SiO2(101) (α-cristobalite, 4.9 single silanols/nm²), reaction O-WCl5* + H2O → O-WCl4(OH)* + HCl (co-reactant's ligand exchange; following O-H* + WCl6 → O-WCl5* + HCl; the grafted W is bonded to one O of the surface), in-plane supercell area of 1.63 nm² by rev-vdW-DF2//r²SCAN+rVV10 (remark: r2SCAN+rVV10 missed its lab check on barriers) → transition-state energy above the adsorbed reactants 1.21 eV, ETS relative to the separated reactants 0.48 eV, activation barrier for the reverse reaction, starting from the adsorbed products 0.97 eV
H loss from adsorbed Ni(CH2CHCH2)2 to give Ni(CH2CHCH2)(CH2CHCH)* and H* on the Al/Ni termination of NiAl(110) after preadsorption of 5.3 C2H5/nm², in-plane cell area 0.94 nm² by harmonic transition-state theory on RPBE//rev-vdW-DF2 (remark: the layer has a lower arrangement that the search missed; the layer rearranges into a higher form than its reference, and a lower one may exist; may be too fast, as any rise to the separated fragments isn't counted; the reactant is unbound in this method, so this means little) → log10 of the forward rate constant in s⁻¹ at 200 °C -24.8, log10 of the forward rate constant in s⁻¹ at 300 °C -18.5, log10 of the forward rate constant in s⁻¹ at 400 °C -14.0
an O vacancy with added F near the interface of monoclinic HfO2(001) on amorphous SiO2, 2.5 Å into the monoclinic HfO2 from interface 1 by HSE (remark: one site in one model; shallow levels aren't counted) → stable charge across the gap of monoclinic HfO2 1 e
amorphous In-Ga oxide (In:Ga = 1:2), In atom (neighbours O at 2.04, 2.07, 2.13, 2.23, 2.33 and 2.59 Å; nearest metal Ga at 3.15 Å; 2.71 Å from the defect) at interstitial H (charge +1; as a hydroxyl; nearest metals Ga at 2.5 Å, Ga at 2.7 Å, Ga at 2.7 Å, In at 2.7 Å and Ga at 3.3 Å) by HSE06 ΔSCF on r²SCAN geometries (remark: not checked against measurements; a learned potential made the glass; without the cell's charged background, about 0.2 eV higher per unit of positive charge) → ΔEB(In 3d) with respect to the pristine-film In average 0.01 eV
gaseous BCl2(OPh), name: dichloro(phenoxy)borane by binary-encounter-Bethe (BEB) theory on Hartree-Fock orbitals with an ωB97M-V threshold (remark: this method missed its lab check) → peak total electron-impact ionisation cross-section 20.3 Å²
BN (boron nitride) [No. 216], vacant nitrogen site neighboring silicon on the boron site (Va(N)–Si(B)), charge +1, spin 1/2, about Cs symmetry, nucleus: N with 3 B at 1.55 to 1.58 Å and 1 Si at 1.81 Å, 2.97 Å from the atom with the most spin, mean of 2 alike by PBEsol on HSE06 geometries → ¹⁴N isotropic hyperfine coupling constant 10.1 MHz, axial part b of the ¹⁴N hyperfine interaction (A∥ = a_iso + 2b) 1.46 MHz, ¹⁴N nuclear quadrupole coupling constant -0.80 MHz, site spin magnetisation (Voronoi-cell integration) 0.026 electrons
fluorinated bixbyite Y2O3(111), with 3.1 bridging F per nm², C atom (in C2H5S; bonded to 2 H, C and S) of reacted EtSH (split into C2H5S (on Y) and H (on O)), coverage 0.52 per nm² by r²SCAN ΔSCF on r²SCAN+rVV10 geometries (remark: its lab check passed, but had no case like this; other products may be lower) → BE(C 1s) relative to E_vac of the surface prior to adsorption (single-line experimental calibration) 289.99 eV
Ta2AlC [P63/mmc], Os migration by the interstitial mechanism by RPBE on r²SCAN geometries (remark: not checked against measurements) → Em in the (001) plane 0.56 eV, Em (3D), upper bound 6.69 eV, dissolution energy of Os at the rate-limiting saddle point (reference: bulk osmium) 2.25 eV
amorphous In-Ga-Zn-O (In:Ga:Zn = 4:1:1), O atom (bonded to 2 In and 2 Ga; 3.60 Å from the defect) at an O vacancy holding two H (charge +2; as one H on metal and a hydroxyl; the missing O was bonded to 3 In and 1 Zn; nearest metals In at 2.1 Å, In at 2.3 Å, Zn at 2.3 Å, In at 2.6 Å and Ga at 3.3 Å) by r²SCAN (remark: not checked against measurements; a learned potential made the glass; without the cell's charged background, about 0.2 eV higher per unit of positive charge; with the core hole its sign may differ) → initial-state O 1s core-level binding energy shift relative to the O average in the defect-free film -0.07 eV, initial-state O 1s core-level binding energy shift relative to the same atom in the defect-free structure 0.09 eV
rock salt Al0.67Sc0.33N with P on 2.08% of the anion sites, fully relaxed, single Al32Sc16PN47 SQS by HSE06 on r²SCAN+rVV10 geometries (remark: the same calculation in r2SCAN+rVV10 missed its lab check) → ΔE vs. wurtzite (B4) 158.7 meV per formula unit
reaction Si(CH3)(N(CH3)2)* → SiN(CH3)2* + CH3* on W(110) by optB88-vdW//rev-vdW-DF2 (remark: the same calculation in rev-vdW-DF2 missed its lab check) → activation energy from the adsorbed reactant 1.06 eV
gaseous Cr(CO)4(NCMe)⁺, quartet, cation of: (acetonitrile)tetracarbonylchromium by r²SCAN-D4//ωB97X-D3(BJ) (remark: a ground state's spin is unsure) → electronic energy of the S = 1/2 state relative to the S = 3/2 state -0.05 eV